First-principles data

[r2SCAN meta-GGA] InHg3(111) surface (Pm-3m) (remark: on (111), O next to In, H to Hg): dissociation barrier of adsorbed H2O (r2SCAN) = 1.54 eV, r2SCAN H2O(g) dissociative chemisorption barrier = 1.36 eV, transition-state energy E_TS for dissociative adsorption of H2O (r²SCAN) = 1.359 eV
[r2SCAN meta-GGA] TaTi4N4(001) surface (I4/m) (remark: on (001), O next to Ta, H to N and Ta): dissociation barrier of adsorbed H2O (r2SCAN) = 0.57 eV, transition-state energy E_TS for dissociative adsorption of H2O (r²SCAN) = -0.049 eV
[r2SCAN meta-GGA] W (Pm-3n), (100) surface (remark: on (100)): dissociation barrier of adsorbed H2O (r2SCAN) = 0.29 eV, H2O dissociated-state energy with the fragments next to each other (r2SCAN meta-GGA) = -2.61 eV, transition-state energy E_TS for dissociative adsorption of H2O (r²SCAN) = -0.718 eV
[r2SCAN meta-GGA] Cu2ZnSnS4 (I-42m), (001) surface (remark: on (001), O next to Cu, H to S): dissociation barrier of adsorbed H2O (r2SCAN) = 1.88 eV, r2SCAN H2O(g) dissociative chemisorption barrier = 1.44 eV, H2O dissociated-state energy with the fragments next to each other (r2SCAN meta-GGA) = 1.35 eV, transition-state energy E_TS for dissociative adsorption of H2O (r²SCAN) = 1.443 eV
[r2SCAN meta-GGA] MoHf5Si4(201) surface (P4/m) (remark: on (201), O nearest to Hf, H to Si): dissociation barrier of adsorbed H2O (r2SCAN) = 0.12 eV, transition-state energy E_TS for dissociative adsorption of H2O (r²SCAN) = -0.996 eV
[r2SCAN meta-GGA] Ti2Ge(101) surface (I4/mcm) (remark: on (101), nearest to Ti): dissociation barrier of adsorbed H2O (r2SCAN) = 0.23 eV, transition-state energy E_TS for dissociative adsorption of H2O (r²SCAN) = -0.923 eV, H2O dissociated-state energy with the fragments next to each other (r2SCAN meta-GGA) = -2.75 eV
[r2SCAN meta-GGA] Ga4Au4Ca3(011) surface (Immm) (remark: on (011), O next to Ca, H to Au and Ca): dissociation barrier of adsorbed H2O (r2SCAN) = 0.48 eV, transition-state energy E_TS for dissociative adsorption of H2O (r²SCAN) = -0.504 eV
[r2SCAN meta-GGA] InCa2(100) surface (Pnma) (remark: on the first side of (100), O nearest to Ca, H to In): dissociation barrier of adsorbed H2O (r2SCAN) = 0.16 eV, transition-state energy E_TS for dissociative adsorption of H2O (r²SCAN) = -0.8 eV
[r2SCAN meta-GGA] InTa3(110) surface (Pm-3n) (remark: on (110), nearest to Ta): dissociation barrier of adsorbed H2O (r2SCAN) = 0.33 eV, transition-state energy E_TS for dissociative adsorption of H2O (r²SCAN) = -0.869 eV
[r2SCAN meta-GGA] Ga5Au3Ca2(101) surface (Ibam) (remark: on (101), O next to Ca, H to Au): dissociation barrier of adsorbed H2O (r2SCAN) = 1.01 eV, r2SCAN H2O(g) dissociative chemisorption barrier = 0.22 eV, transition-state energy E_TS for dissociative adsorption of H2O (r²SCAN) = 0.217 eV
[r2SCAN meta-GGA] Sc3AsTe2(10-1) surface (C2/m) (remark: on (10−1), O next to Sc, H to As and Sc): dissociation barrier of adsorbed H2O (r2SCAN) = 0.85 eV, transition-state energy E_TS for dissociative adsorption of H2O (r²SCAN) = -0.006 eV
[r2SCAN meta-GGA] Cu8Li3(1-10) surface (P-1) (remark: on (1−10), O next to Li, H to Cu and Li): dissociation barrier of adsorbed H2O (r2SCAN) = 0.36 eV, transition-state energy E_TS for dissociative adsorption of H2O (r²SCAN) = -0.674 eV
[r2SCAN meta-GGA] Sc3PTe3 (P21/m), (001) surface (remark: on (001), O next to Sc, H to Sc and Te): dissociation barrier of adsorbed H2O (r2SCAN) = 1.05 eV, r2SCAN H2O(g) dissociative chemisorption barrier = 0.20 eV, H2O dissociated-state energy with the fragments next to each other (r2SCAN meta-GGA) = 0.00 eV, transition-state energy E_TS for dissociative adsorption of H2O (r²SCAN) = 0.195 eV
[r2SCAN meta-GGA] CuPt-ordered AlGaAs2(11-20) surface (remark: on (11−20), O next to Al, H to As): dissociation barrier of adsorbed H2O (r2SCAN) = 0.59 eV, transition-state energy E_TS for dissociative adsorption of H2O (r²SCAN) = -0.73 eV, H2O dissociated-state energy with the fragments next to each other (r2SCAN meta-GGA) = -1.46 eV
[r2SCAN meta-GGA] BiInBa(101) surface (Pnma) (remark: on (101), O next to Ba, H to Ba and In): dissociation barrier of adsorbed H2O (r2SCAN) = 0.35 eV, transition-state energy E_TS for dissociative adsorption of H2O (r²SCAN) = -0.408 eV
[r2SCAN meta-GGA] Mn5Ga3 (Cmmm), (221) surface (remark: on the first side of (221), next to Mn): dissociation barrier of adsorbed H2O (r2SCAN) = 0.65 eV, r2SCAN H2O(g) dissociative chemisorption barrier = 0.11 eV, H2O dissociated-state energy with the fragments next to each other (r2SCAN meta-GGA) = -2.08 eV, transition-state energy E_TS for dissociative adsorption of H2O (r²SCAN) = 0.113 eV
[r2SCAN meta-GGA] MnB4 (Pnnm), (101) surface (remark: on (101), nearest to B): dissociation barrier of adsorbed H2O (r2SCAN) = 0.24 eV, transition-state energy E_TS for dissociative adsorption of H2O (r²SCAN) = -0.072 eV
[r2SCAN meta-GGA] BeTi2Si2(001) surface (C2/m) (remark: on (001), O next to Ti, H to Si and Ti): dissociation barrier of adsorbed H2O (r2SCAN) = 0.68 eV, r2SCAN H2O(g) dissociative chemisorption barrier = 0.04 eV, H2O dissociated-state energy with the fragments next to each other (r2SCAN meta-GGA) = -0.77 eV, transition-state energy E_TS for dissociative adsorption of H2O (r²SCAN) = 0.041 eV
[r2SCAN meta-GGA] Zr2Nb2C3 (C2/m), (001) surface (remark: on (001), next to Nb): dissociation barrier of adsorbed H2O (r2SCAN) = 0.15 eV, transition-state energy E_TS for dissociative adsorption of H2O (r²SCAN) = -0.866 eV
[r2SCAN meta-GGA] Mo5W5Ta2(001) surface (C2/m) (remark: on the TaWMo side of (001), O next to Mo and Ta, H to Mo): dissociation barrier of adsorbed H2O (r2SCAN) = 0.43 eV, transition-state energy E_TS for dissociative adsorption of H2O (r²SCAN) = -0.37 eV
[r2SCAN meta-GGA] Ir4CrV3(201) surface (P4/mmm) (remark: on (201), O next to V, H to Ir and V): dissociation barrier of adsorbed H2O (r2SCAN) = 0.33 eV, transition-state energy E_TS for dissociative adsorption of H2O (r²SCAN) = -0.702 eV
[r2SCAN meta-GGA] Pd7Te(111) surface (Fm-3m) (remark: on the Pd side of (111), next to Pd): dissociation barrier of adsorbed H2O (r2SCAN) = 1.12 eV, r2SCAN H2O(g) dissociative chemisorption barrier = 0.69 eV, H2O dissociated-state energy with the fragments next to each other (r2SCAN meta-GGA) = -0.15 eV, transition-state energy E_TS for dissociative adsorption of H2O (r²SCAN) = 0.689 eV
[r2SCAN meta-GGA] Ru3LaB2(10-10) surface (P6/mmm) (remark: on (10−10), O next to La, H to Ru): dissociation barrier of adsorbed H2O (r2SCAN) = 0.47 eV, transition-state energy E_TS for dissociative adsorption of H2O (r²SCAN) = -0.503 eV
[r2SCAN meta-GGA] FeZr2Si2(20-1) surface (C2/m) (remark: on (20−1), O next to Zr, H to Fe and Zr): dissociation barrier of adsorbed H2O (r2SCAN) = 0.46 eV, H2O dissociated-state energy with the fragments next to each other (r2SCAN meta-GGA) = -1.50 eV, transition-state energy E_TS for dissociative adsorption of H2O (r²SCAN) = -0.505 eV
[r2SCAN meta-GGA] Ti3Hf2N4(10-13) surface (P-3m1) (remark: on (10−13), next to Ti): dissociation barrier of adsorbed H2O (r2SCAN) = 0.25 eV, H2O dissociated-state energy with the fragments next to each other (r2SCAN meta-GGA) = -3.97 eV, transition-state energy E_TS for dissociative adsorption of H2O (r²SCAN) = -0.527 eV
[r2SCAN meta-GGA] CoPr5Sb2(011) surface (Pnma) (remark: on (011), O next to Pr, H to Co and Pr): dissociation barrier of adsorbed H2O (r2SCAN) = 0.07 eV, H2O dissociated-state energy with the fragments next to each other (r2SCAN meta-GGA) = -2.70 eV, transition-state energy E_TS for dissociative adsorption of H2O (r²SCAN) = -0.78 eV
[r2SCAN meta-GGA] Ir2Zr4N(111) surface (Fd-3m) (remark: on the Zr3N side of (111), O nearest to Zr, H to N): dissociation barrier of adsorbed H2O (r2SCAN) = 0.03 eV, transition-state energy E_TS for dissociative adsorption of H2O (r²SCAN) = -0.926 eV
[r2SCAN meta-GGA] Ti3PtN2(10-10) surface (P6_3/mmc) (remark: on (10−10), O next to Ti, H to Pt and Ti): dissociation barrier of adsorbed H2O (r2SCAN) = 0.18 eV, H2O dissociated-state energy with the fragments next to each other (r2SCAN meta-GGA) = -2.21 eV, transition-state energy E_TS for dissociative adsorption of H2O (r²SCAN) = -0.697 eV
[r2SCAN meta-GGA] Hf4C3(001) surface (C2/m) (remark: on (001), next to Hf): dissociation barrier of adsorbed H2O (r2SCAN) = 0.05 eV, transition-state energy E_TS for dissociative adsorption of H2O (r²SCAN) = -1.029 eV
[r2SCAN meta-GGA] AlCo2Fe2(01-15) surface (R-3m) (remark: on (01−15), O next to Fe, H to Co and Fe): dissociation barrier of adsorbed H2O (r2SCAN) = 0.64 eV, r2SCAN H2O(g) dissociative chemisorption barrier = 0.08 eV, transition-state energy E_TS for dissociative adsorption of H2O (r²SCAN) = 0.078 eV
[r2SCAN meta-GGA] La3AsS3(100) surface (P2_13) (remark: on (100), O next to La, H to As and La): dissociation barrier of adsorbed H2O (r2SCAN) = 0.36 eV, transition-state energy E_TS for dissociative adsorption of H2O (r²SCAN) = -0.72 eV
[r2SCAN meta-GGA] Zr3AsTe3(001) surface (P2_1/m) (remark: on (001), O next to Zr, H to Te and Zr): dissociation barrier of adsorbed H2O (r2SCAN) = 1.14 eV, r2SCAN H2O(g) dissociative chemisorption barrier = 0.34 eV, transition-state energy E_TS for dissociative adsorption of H2O (r²SCAN) = 0.341 eV